Computed values

ordered Cs0.25Rb0.75AsO2 in Pm, monoclinic
functional: MACE-MPA-0+D3(BJ) (machine-learned potential)
ΔHf: -1.69 eV/atom

ordered In0.75Ga0.25Se0.75S0.25 in Pm, monoclinic, sheet, 3 ML
functional: PET-OMat-S+D3(BJ) (machine-learned potential)
cleaving energy: 0.32 J/m2